Calculated properties

[hybrid DFT (HSE06)] ZrTiClF5 in I4mm (remark: not the ground state): average volume per atom = 19.4 A^3/atom
[DFT (r2SCAN)] Mn-Fe-Zn compound MnFeZn2 in Fm-3m (remark: without LO-TO splitting): highest optical phonon frequency at Γ = 236 cm^-1
[DFT (PBEsol)] CdZn3SeTe3 in R3m: elastic modulus C13 = 30.93 GPa, elastic modulus C33 = 91.07 GPa, elastic modulus C44 = 18.48 GPa, νH = 0.313, longitudinal sound velocity vl (polycrystalline) = 3.730 km s⁻¹, aggregate shear-wave velocity VS = 1.945 km s⁻¹
[SevenNet-l3i5 (machine-learned potential)] Cu3PSe4 in P-43m, +0.5% biaxial strain in the (001) plane: lowest optical-branch frequency at the BZ center (negative for an imaginary mode) = 38.32 cm^-1
[MEAM (force field)] Mn-Ni compound MnNi7 in Fm-3m, -2.25% biaxial strain in the (001) plane: average volume per atom = 10.9 A^3/atom
[vdW-DF3-opt1] tungstenite (WS2) in P63/mmc, -2% biaxial strain in the (0001) plane: E_strained − E_unstrained = 14.33 meV/atom, direction-averaged in-plane stress σip (positive for tension) = -6.399 GPa
[PET-OMat-S (machine-learned potential)] Hf-V-In compound Hf2VIn in P4/mmm: heat of formation = -0.06 eV per atom
[DFT (PBEsol)] Mg3BN3 in P4/mmm, +3% biaxial strain in the (001) plane (remark: without LO-TO splitting): highest optical phonon frequency at Γ = 1722 cm^-1